CdSn2As2 (space group No. 166) by derived from Eliashberg theory (on r2SCAN's linear response, with PBEsol's spin-orbit correction) → pair-breaking current density in the absence of defects 2.81 MA/cm²
ThOs2Al2B (space group No. 123), spin-orbit: if heavy by derived from Eliashberg theory (on r2SCAN's linear response, with PBEsol's spin-orbit correction) → pair-breaking current density in the absence of defects 6.6 MA/cm²
HfTa2N (space group No. 129) by derived from Eliashberg theory (on r2SCAN's linear response, with PBEsol's spin-orbit correction) → pair-breaking current density in the absence of defects 19 MA/cm²
La4GeSbTe2 (space group No. 10) by derived from Eliashberg theory (on r2SCAN's linear response, with PBEsol's spin-orbit correction) → pair-breaking current density in the absence of defects 0.00 MA/cm²
Ta3Te4 (space group No. 176) by derived from Eliashberg theory (on r2SCAN's linear response, with PBEsol's spin-orbit correction) → pair-breaking current density in the absence of defects 7.3 MA/cm²
ZrBi (space group No. 63) by derived from Eliashberg theory (on r2SCAN's linear response, with PBEsol's spin-orbit correction) → pair-breaking current density in the absence of defects 1.61 MA/cm²
CaW2Al4 (space group I4/mmm) by derived from Eliashberg theory (on r2SCAN's linear response, with PBEsol's spin-orbit correction) → pair-breaking current density in the absence of defects 0.00 MA/cm²
Y2CuSn6 (space group No. 65) by derived from Eliashberg theory (on r2SCAN's linear response, with PBEsol's spin-orbit correction) → pair-breaking current density in the absence of defects 0.00 MA/cm²
CuAl2-type Ta2Ni by derived from Eliashberg theory (on r2SCAN's linear response, with PBEsol's spin-orbit correction) → pair-breaking current density in the absence of defects 14.7 MA/cm²
RbNi4Sb2 (space group No. 166) by derived from Eliashberg theory (on r2SCAN's linear response, with PBEsol's spin-orbit correction) → pair-breaking current density in the absence of defects 0.00 MA/cm²
La4Ga2Sn5 (space group No. 10) by derived from Eliashberg theory (on r2SCAN's linear response, with PBEsol's spin-orbit correction) → pair-breaking current density in the absence of defects 0.00 MA/cm²
Hf2Zr2O (space group C2/m), spin-orbit: if heavy by derived from Eliashberg theory (on r2SCAN's linear response, with PBEsol's spin-orbit correction) → pair-breaking current density in the absence of defects 0.00 MA/cm²
Hf2Sn (space group No. 194), spin-orbit: if heavy by derived from Eliashberg theory (on r2SCAN's linear response, with PBEsol's spin-orbit correction) → pair-breaking current density in the absence of defects 0.00 MA/cm²
Ti3Ta2B6 (space group No. 65) by derived from Eliashberg theory (on r2SCAN's linear response, with PBEsol's spin-orbit correction) → pair-breaking current density in the absence of defects 0.00 MA/cm²
Y3ThP4 (space group Cmmm) by derived from Eliashberg theory (on r2SCAN's linear response, with PBEsol's spin-orbit correction) → pair-breaking current density in the absence of defects 0.00 MA/cm²